First-principles data

[PBE] Ta2Nb2WSi5 (R-3m): density of states N(E) averaged over approximately EF ± 0.2 eV = 0.640 states/eV per atom
[r2SCAN] Co3Ni4Cu3 (P3m1), (0001)-plane biaxial strain: -2%: magnetic moment = 0.79 μB per atom
[PBEsol] ordered AlSb0.75As0.25 (P-43m): bulk modulus = 57 GPa
[PBE] Sn4GeSTe4 (R3m), (11-20)-plane biaxial strain: +2% (remark: doubtful: the gap is so narrow that the bands may be inverted): directionally averaged hole effective mass (harmonic mean) = 0.101 m₀
[PBEsol] Co6Pd (P-3m1), (0001)-plane biaxial strain: +1.5%: strain perpendicular to the (0001) plane = -0.923 %
[PBE] CoWP (Pnma), (001)-plane biaxial strain: -0.5% (remark: doubtful: the average over energy may be far from the value at the Fermi level itself, and can even change the other way): density of states N(E) averaged over approximately EF ± 0.4 eV = 0.639 states/eV per atom
[PBEsol] niobium digermanide (Fddd): calculated band-gap energy = 0.00 eV [lab value: NbGe2 (CrSi2 type, P6222): band gap = 0 eV (metallic, no gap)]
[PBE0@PBE] ordered AgCl0.5Br0.5 (R-3m), (0001)-plane biaxial strain: -1.5%: calculated band-gap energy = 2.84 eV